* BeAg2SnSe4 (I-4), (100)-oriented surface, 5.9 Å thick film: r²SCAN E_vac − E_VBM 5.5 eV